Q: What does ωB97M-V//ωB97X-D3(BJ) give for the gas-phase dissociation C2F5CH2OH → CF3CFCH2OH + F (parent molecule: 2,2,3,3,3-pentafluoro-1-propanol) (remark: not checked against measurements)?
A: The bond cleavage energy at 0 K is 5.07 eV.

Task: estimate the ωB97M-V//ωB97X-D3(BJ) result for the gas-phase dissociation HfCpCl3 → HfCpCl2 + Cl (remark: not checked against measurements).
Answer: bond cleavage energy at 0 K 5.06 eV

Q: What does B2GP-PLYP-D3(BJ)//ωB97X-D3(BJ) give for the gas-phase dissociation Hf(OtBu)2 → Hf(OtBu) + OtBu (remark: not checked against measurements)?
A: The bond cleavage energy at 0 K is 5.50 eV.

Q: What does B2GP-PLYP-D3(BJ)//ωB97X-D3(BJ) give for the gas-phase dissociation Rh(O)H2 → RhH2 + O (remark: not checked against measurements)?
A: The bond cleavage energy at 0 K is 3.37 eV.

Task: estimate the B2GP-PLYP-D3(BJ)//ωB97X-D3(BJ) result for the gas-phase dissociation WMe5 → WMe4 + CH3 (remark: not checked against measurements).
Answer: bond cleavage energy at 0 K 1.77 eV

Task: estimate the CCSD(T)//ωB97X-D3(BJ) result for I atom loss from gaseous HfI$_4$ to form HfI$_3$ (remark: not checked against measurements).
Answer: bond cleavage energy at 0 K 3.66 eV

Q: What does PBE0-D3(BJ)//ωB97X-D3(BJ) give for H atom loss from gaseous PH$_2$Cl to form PHCl (remark: not checked against measurements)?
A: The bond cleavage energy at 0 K is 3.12 eV.

Q: What does r2SCAN-D4//ωB97X-D3(BJ) give for the reaction AlCl₂(OH₂)(g) → AlCl₂(g) + H₂O(g) (remark: not checked against measurements)?
A: The bond cleavage energy at 0 K is 0.85 eV.